Simulation summary

a regular Si-O bond near the interface of SiO2 on Si(001), 0.7 Å into the amorphous SiO2 from interface 1, total charge 0, reaction: among the atoms of Si-O + H2, a step that breaks H-H and forms Si-H and O-H / r2SCAN (remark: one path at one site in one model; a more direct path may be much lower; only H's modes are counted; not checked against measurements) / zero-point correction to the forward barrier (with hydrogen) 0.039 eV / zero-point correction to the forward barrier (with deuterium) 0.027 eV / zero-point correction to the reverse barrier (with hydrogen) -0.142 eV / zero-point correction to the reverse barrier (with deuterium) -0.100 eV / zero-point correction to the reaction energy (with hydrogen) 0.180 eV / zero-point correction to the reaction energy (with deuterium) 0.128 eV